{"compound": "baddeleyite-type hafnium oxide", "system": "C_O-Nb_Hf associate", "method": "r2SCAN", "trap level E_t − E_v (4+/3+) [eV]": 1.54, "trap level E_t − E_v (3+/2+) [eV]": 1.59, "trap level E_t − E_v (2+/−) [eV]": 1.87, "trap level E_t − E_v (−/2−) [eV]": 4.27, "trap level E_t − E_v (2−/3−) [eV]": 4.69}
{"compound": "Cu2MoO4", "space_group": "Fddd", "system": "Nb_Mo", "method": "HSE06", "remark": "further charges may be stable", "trap level E_t − E_v (0/−) [eV]": 0.51, "trap depth E_c − E_t (0/−) [eV]": 2.02}
{"compound": "Rb3PdH5", "space_group": "P4/mbm", "system": "V_H, 2b (0, 0, 0.5)", "method": "HSE06", "remark": "further charges may be stable", "trap level E_t − E_v (+/0) [eV]": 2.64, "trap depth E_c − E_t (+/0) [eV]": 1.16, "trap level E_t − E_v (0/−) [eV]": 3.53, "trap depth E_c − E_t (0/−) [eV]": 0.27}
{"compound": "Ba5Bi2O10", "space_group": "Cc", "system": "interstitial H", "method": "r²SCAN with HSE06 band edges", "remark": "further charges may be stable", "trap level E_t − E_v (+/−) [eV]": 2.09, "trap depth E_c − E_t (+/−) [eV]": 0.70}